According to r2SCAN+rVV10, the reaction Si-CH3 + CH3OH → Si-OCH3 + CH4 of one molecule with one Si-CH3 bond in amorphous SiC:H with a hydrogen content of 42 at.% (simulation cell Si₄₀C₄₄H₆₀) (at one 1.89 Å bond picked for a low product, with the attacked Si bonded to 4 C, and the leaving C to 3 H and 1 Si at angles of 104°, 109° and 122° to the bond, before the molecule comes) (remark: the glass is a bond-switching model) has a QTAIM charge of the attacked Si center of 2.79 e and a Bader charge of the leaving carbon of -0.72 e.
At the r2SCAN+rVV10 level, the reaction Si-O + HF → Si-F + H-O of one molecule with one Si-O bond in amorphous CaMgSi₂O₆ network (no molecule present, typical Si–O site, d = 1.67 Å, attacked Si coordinated by 4 O, leaving O by 2 Si and 1 Ca making 88° and 111° with the bond) (remark: a learned potential made the glass) shows a QTAIM charge of the attacked Si center of 3.21 e and a Bader charge of the leaving oxygen of -1.66 e.
According to r2SCAN+rVV10, the reaction Si-O + NH3 → Si-NH2 + H-O of one molecule with one Si-O bond in low-density non-crystalline SiO₂ (IS, molecule beside a single 1.63 Å bond chosen for low E_TS, 4 O around the attacked Si and 2 Si around the leaving O, whose other bond lies at 125° to this one) (remark: the glass is a bond-switching model) has a QTAIM charge of the attacked Si center of 3.26 e, a Bader charge of the leaving oxygen of -1.63 e, a net Bader charge on the reacting molecule's N of -1.32 e and a QTAIM charge of the transferred H atom of 0.46 e.
At the r2SCAN+rVV10 level, the reaction Si-O + H2 → Si-H + H-O of one molecule with one Si-O bond in amorphous Si₄O₅N₂ network (TS, one typical site with d(Si–O) = 1.62 Å and ∠Si–O–Si = 124° before reaction, attacked Si bound to 3 O + 1 N, leaving O to 2 Si) (remark: a learned potential made the glass; the attacked bond doesn't fully break) shows a QTAIM charge of the attacked Si center of 3.17 e, a Bader charge of the leaving oxygen of -1.54 e, a Bader charge of the molecule's attacking hydrogen of -0.62 e and a QTAIM charge of the transferred H atom of 0.59 e.
At the r2SCAN+rVV10 level, the reaction Si-CH3 + CH3OH → Si-OCH3 + CH4 of one molecule with one Si-CH3 bond in organosilicate glass (SiCOH) with one methyl group to each Si (modelled as Si22C22O33H66) (at one 1.84 Å bond picked as typical, with the attacked Si bonded to 3 O and 1 C, and the leaving C to 3 H and 1 Si at angles of 110°, 111° and 113° to the bond, in the product) (remark: the glass is a bond-switching model) shows a QTAIM charge of the attacked Si center of 3.25 e and a net Bader charge on the reacting molecule's O of -1.38 e.
According to r2SCAN+rVV10, the reaction Si-O + NH3 → Si-NH2 + H-O of one molecule with one Si-O bond in amorphous SiO_x network with stoichiometry x = 1.5 (represented by Si₄₄O₆₆) (at one 1.64 Å bond picked for a low transition state, with the attacked Si bonded to 3 O and 1 Si, and the leaving O to 2 Si at an angle of 141° to the bond, with the molecule beside it, before it reacts) (remark: the glass is a bond-switching model) has a QTAIM charge of the attacked Si center of 2.84 e, a Bader charge of the leaving oxygen of -1.64 e, a net Bader charge on the reacting molecule's N of -1.34 e and a QTAIM charge of the transferred H atom of 0.46 e.
According to r2SCAN+rVV10, the reaction Si-H + CH3OH → Si-OCH3 + H2 of one molecule with one Si-H bond in H₁₂Si₁₀₈ model of a-Si:H with 10% H (at one 1.49 Å bond picked as typical, with the attacked Si bonded to 1 H and 3 Si, and the leaving H to 1 Si, with the molecule beside it, before it reacts) (remark: a learned potential made the glass) has a QTAIM charge of the attacked Si center of 0.60 e, a Bader charge of the leaving hydrogen of -0.64 e, a net Bader charge on the reacting molecule's O of -1.19 e and a QTAIM charge of the transferred H atom of 0.60 e.
At the r2SCAN+rVV10 level, the reaction Si-OH + H2S → Si-SH + H2O of one molecule with one Si-OH bond in Si₃₆O₇₅H₆ model of amorphous SiO₂ with a 1:6 OH-to-Si ratio (at one 1.62 Å bond picked for a low product, with the attacked Si bonded to 4 O, and the leaving O to 1 H and 1 Si at an angle of 118° to the bond, in the product) (remark: the glass is a bond-switching model) shows a QTAIM charge of the attacked Si center of 3.12 e and a net Bader charge on the reacting molecule's S of -0.72 e.
According to r2SCAN+rVV10, the reaction Si-O + HCl → Si-Cl + H-O of one molecule with one Si-O bond in borosilicate glass with four B to 15 Si (modelled as Si30B8O72) (at one 1.61 Å bond picked as typical, with the attacked Si bonded to 4 O, and the leaving O to 2 Si at an angle of 144° to the bond, with the molecule beside it, before it reacts) (remark: the glass is a bond-switching model) has a QTAIM charge of the attacked Si center of 3.28 e, a Bader charge of the leaving oxygen of -1.63 e, a net Bader charge on the reacting molecule's Cl of -0.36 e and a QTAIM charge of the transferred H atom of 0.35 e.
At the r2SCAN+rVV10 level, the reaction Si-O + HBr → Si-Br + H-O of one molecule with one Si-O bond in amorphous HfSiO₄ network (at the TS for cleavage of one typical Si–O bond (length 1.62 Å, Si–O–Si angle 138°, Si center bound to 4 O, departing O to 2 Si)) (remark: a learned potential made the glass) shows a QTAIM charge of the attacked Si center of 3.16 e, a Bader charge of the leaving oxygen of -1.55 e, a net Bader charge on the reacting molecule's Br of -0.60 e and a QTAIM charge of the transferred H atom of 0.62 e.
At the r2SCAN+rVV10 level, the reaction Si-O + HCl → Si-Cl + H-O of one molecule with one Si-O bond in amorphous Zn₂SiO₄ network (at one 1.66 Å bond picked for a low transition state and for a low product, with the attacked Si bonded to 4 O, and the leaving O to 1 Si and 2 Zn at angles of 125° and 130° to the bond, before the molecule comes) (remark: a learned potential made the glass) shows a QTAIM charge of the attacked Si center of 3.22 e and a Bader charge of the leaving oxygen of -1.47 e.
At the r2SCAN+rVV10 level, the reaction Si-O + NH3 → Si-NH2 + H-O of one molecule with one Si-O bond in amorphous TiSi₂O₆ network (in the reactant complex for cleavage of one typical Si–O bond (length 1.61 Å, Si–O–Si angle 134°, Si center bound to 4 O, departing O to 2 Si)) (remark: a learned potential made the glass; other bonds change too) shows a QTAIM charge of the attacked Si center of 3.25 e, a Bader charge of the leaving oxygen of -1.63 e, a net Bader charge on the reacting molecule's N of -1.30 e and a QTAIM charge of the transferred H atom of 0.47 e.